First-principles data

Task: estimate the ωB97M-V/SMD//B3LYP-D4 with 12 explicit outer waters result for HfF$_3$(H$_2$O)$_5$⁺ (aq) (DD-8 geometry, singlet).
Answer: total IAO charge of the explicit outer hydration shell 0.39 e

Q: What does DFT (LDA) give for Mn at the Σ13 (431)[-111] symmetric tilt grain boundary in fcc Cu (substituting for Cu, 1.02 solute atoms per nm²)?
A: The magnetic moment of the Mn impurity is 3.74 Bohr magnetons.

Task: estimate the DFT (r2SCAN) result for interstitial Ni in wurtzite GaN in P63mc (net spin 2 μB at charge +2 and 1 μB at charge +1) (remark: one vibration describes it poorly; such barriers missed their lab check, and real ones can be far lower).
Answer: classical e⁻ capture barrier (CCD curve crossing, q$_{initial}$ = +2) 0.45 eV, electron capture barrier from Marcus theory (initial charge state +2) 0.11 eV, classical barrier for hole capture at charge state +1 (configuration-coordinate diagram) 0.04 eV and hole capture barrier from Marcus theory (initial charge state +1) 0.01 eV

Q: What does DFT-PBEsol give for (0001) cleavage through a layer of substitutional Zr on Co sites in cobalt (Co) in P6$_3$/mmc, #194 (Zr at the cleaved surface after relaxation, Zr areal density 4.78 nm⁻², i.e. 1 per 4 in-plane primitive cells, uncharged cell, interlayer spacing 1.98 Å at the cut)?
A: The work function Φ (of the face with Zr) is 3.54 eV.

Task: estimate the hybrid DFT (HSE06) result for the H interstitial in θ-alumina (lowest-energy configuration for each charge state) (remark: not checked against measurements).
Answer: (+1/-1) defect level above the top of the valence band 4.35 eV, pressure derivative of the (+1/-1) level position above the valence-band maximum 10 meV/GPa and ∂(E$_{CBM}$ − ε(+1/-1))/∂P 36 meV/GPa

Q: What does r²SCAN+rVV10//rev-vdW-DF2 give for the reaction MoH2Cp2* → MoH2(Cp)* + (Cp)* on Si-terminated tetragonal MoSi2(112) (remark: the same calculation in rev-vdW-DF2 missed its lab check; DFT didn't follow the whole path)?
A: The activation barrier relative to the adsorbed reactant is 1.26 eV and the apparent activation barrier, referenced to the gas-phase reactant is -0.20 eV.

Q: What does HSE06-D3(BJ)//r²SCAN+rVV10 give for the reaction H2(g) + Cl* → H* + HCl(g) (exchange with a surface group; the two bonds swap partners) at a surface Si atom on Cl-covered Si(001)-2×1, strained by +3.0% in its plane (2.51 nm² cell) (remark: not checked against measurements)?
A: The activation energy from the adsorbed state is 1.87 eV, the TS energy vs. separated reactants is 1.83 eV and the reverse barrier from the adsorbed products is 1.24 eV.

Q: What does r²SCAN-D4//ωB97X-D3(BJ) give for gaseous SiH3OO (name: silylperoxyl radical) (remark: not checked against measurements)?
A: The ionization energy without geometry relaxation is 10.26 eV, the vertical electron affinity (VEA) is 1.03 eV, the adiabatic EA with rearrangement of the anion is 2.57 eV and the VDE of the rearranged anion is 3.53 eV.